First-principles data

crystal; system; theory; remark; result
hydroxylated α-cristobalite SiO2(101) with 4.9 single silanols per nm²; "reaction O-Si(nPr)(OMe)2* + H → O-Si(OMe)2* + C3H8 (ligand's removal by a hydrogen atom; following O-H* + Si(nPr)(OMe)3 → O-Si(nPr)(OMe)2* + MeOH; the grafted Si is bonded to one O of the surface), surface cell area 1.63 nm²"; HSE06-D3(BJ)//r2SCAN+rVV10; not checked against measurements; "activation barrier (from the adsorbed state) 1.31 eV; transition-state energy (relative to the separated reactants) 1.30 eV; reverse barrier (from the adsorbed products) 1.93 eV; overall barrier (largest rise from any state to a later one, desorption included) 1.31 eV"
amorphous In-Ga-Zn-O (In:Ga:Zn = 2:1:2); "In atom (with a share of the trapped electrons; neighbours O at 2.02, 2.08, 2.13 and 2.44 Å; nearest metal Zn at 2.72 Å; 2.02 Å from the defect) at an O vacancy (charge 0; the missing O was bonded to 1 In and 3 Zn; nearest metals Zn at 1.5 Å, Zn at 1.6 Å, In at 2.0 Å, Zn at 3.1 Å and Ga at 3.6 Å)"; r²SCAN; a learned potential made the glass; gain of s electrons in the atom's sphere (relative to the same atom without the defect) 0.05
polar Pca2₁ phase of HfO2 with 3.12 cat.% Gd and 3.12 cat.% Ta; fully relaxed, single Hf30GdTaO64 SQS; r2SCAN+rVV10; -; "mean Bader charge of Gd 2.21 e; mean Bader charge of Hf 2.73 e; mean Bader charge of Ta 3.04 e; mean Bader charge of O -1.36 e"
post-reaction complex of the ligand exchange MoO2I2 + AlH(CH3)2 → MoH(O)2I + Al(CH3)2I in the gas phase; singlet state; r2SCAN-D4//ωB97X-D3(BJ); not checked against measurements; enthalpy at 298 K relative to the separated reactants -155.0 kJ/mol